First-principles data

r2SCAN+rVV10 predicts that AsS$_3$ in I2$_1$3 (remark: no self-trapped carrier was found) has an E$_{ST}$(h⁺) of 0.00 eV. DFT-r2SCAN gives MgPt$_3$O$_6$ in Cmmm an incompressibility of 211 GPa.